DFT results

MACE-MPA-0 (machine-learned potential) gives LaZrCo$_2$Sn$_2$ in No. 164 a polycrystalline shear modulus in the Voigt-Reuss-Hill approximation of 62.05 GPa, a Hill Young's modulus E$_H$ of 156.0 GPa, a C$_{11}$ of 203.6 GPa, a C$_{12}$ of 75.05 GPa, a C$_{13}$ of 67.30 GPa and a C$_{33}$ of 149.2 GPa. DFT-HSE06 predicts that Ti$_3$Cr$_2$ in No. 166 has a K$_0$ of 169 GPa.